Within PBEsol, Al2 Cd1 Se2 Te2 (C2, no. 5) ((001) plane strained biaxially by +3%) is found to have a unit-cell edge length a of 8.552 Å, a lattice parameter b of 11.49 Å, a length of lattice vector c of 5.943 Å, a theoretical density of 4.622 g/cm3, an average distance from each atom to its closest neighbor of 2.531 Å and a minimum distance from Al to its nearest neighbors of 2.428 Å. Within rev-vdW-DF2, Ge1 Sb2 Se1 Te3 (R3m, no. 160) (under uniaxial strain of -2.25% in the [11$\bar{2}$0] direction, other dimensions fixed) is found to have an average distance from each atom to its closest neighbor of 2.914 Å, a minimum distance from Se to its nearest neighbors of 2.848 Å and a maximum first-shell Se–neighbour separation r$_{max}$ of 3.125 Å.